Simulation summary

At the RPBE//rev-vdW-DF2 level, atomic N adsorbed on Ru(0001) precovered with 1.3 cod per nm² (1.59 nm² cell, cod: 1,5-cyclooctadiene) (remark: the same calculation in rev-vdW-DF2 missed its lab check on clean surfaces) shows a formation energy ΔEf with respect to gaseous NH3 and H2 of 0.12 eV.
At the r2SCAN level, H interstitial near the nitrided SiO2/4H-SiC interface on the polar faces (4.7 Å into the 4H-SiC from interface 2, the C face, (000-1), of 4H-SiC against nitrided SiO2, bonded to 1 C at charge +1, bonded to 4 Si at charge -1, Fermi level at the VBM of 4H-SiC, against H2 molecules) (remark: one site in one model; its depth differs with its charge; not checked against measurements) shows a ΔHf (q = -1) of 3.86 eV.
At the HSE06 (relaxed in HSE06) level, an interstitial O2 molecule in amorphous In-Ga oxide (In:Ga = 2:1) (at a site beside a void where it rests at charge 0 as a triplet O2 molecule, with O bonded to In at 2.33 Å, In at 2.52 Å, and O bonded to In at 2.64 Å, In at 2.65 Å, Fermi level at the conduction band minimum, against O2 gas) (remark: a learned potential made the glass; not checked against measurements, and a related check on crystals missed; without dispersion; one site in one model) shows a charged-state formation energy (q = -1) of 1.08 eV and a charged-state formation energy (q = -2) of 0.26 eV.
At the r2SCAN+rVV10//rev-vdW-DF2 level, atomic Ni adsorbed on Ni-terminated δ-Ni2Si(100) (axes b < a < c) precovered with 8.6 SiCl per nm² (1.05 nm² cell) (remark: the same calculation in rev-vdW-DF2 missed its lab check on clean surfaces; the layer rearranges into a lower form than its reference) shows a formation energy, Ni(s) reference of -0.49 eV and a change in E_ads with respect to the pristine surface (positive = less strongly bound) of -0.68 eV.